rVV10 predicts that Ga3SSeTe (space group Cm) has a bulk modulus of 29 GPa.

r2SCAN gives Al2As3GaIn3Sb3 (space group P31m) a bulk modulus of 56 GPa.

MACE-MPA-0 (machine-learned potential) gives Ag3Pt (space group R-3m) a bulk modulus of 117 GPa.

EAM (force field) predicts that AgAu3Cu2 (space group P4/mmm) has a bulk modulus of 131 GPa.

MACE-MPA-0 (machine-learned potential) gives KRb2Sn2Cl8 (space group P-1) a bulk modulus of 7 GPa.

SevenNet-0 (machine-learned potential) gives Al2Cu4Ni (space group Cm) a bulk modulus of 130 GPa.

PET-MAD-S 1.6 (machine-learned potential) predicts that Au2I4RbTl (space group I222) has a bulk modulus of 11 GPa.

MEAM (force field) gives Co2Pt3 (space group I4/mmm) a bulk modulus of 239 GPa.

PBEsol predicts that AlPSZn (space group Cm) has a bulk modulus of 81 GPa.

SevenNet-0 (machine-learned potential) predicts that Co6Sn6Ti (space group P6/mmm) has a bulk modulus of 141 GPa.

PET-OMat-S (machine-learned potential) gives IrRu2Sc3 (space group P-3m1) a bulk modulus of 150 GPa.

PBEsol predicts that AuCaSnY (space group F-43m) has a bulk modulus of 66 GPa.

SevenNet-0 (machine-learned potential) predicts that Ag2Ca3F8 (space group P2/m) has a bulk modulus of 37 GPa.

SevenNet-0 (machine-learned potential) gives Mo3Ta3V2 (space group Immm) a bulk modulus of 214 GPa.

PBEsol predicts that Sc2Ti2Sn2O (space group I4/mmm) has a bulk modulus of 108 GPa.

PET-OMat-S (machine-learned potential) gives Al2Cu4In2La3 (space group Fmm2) a bulk modulus of 68 GPa.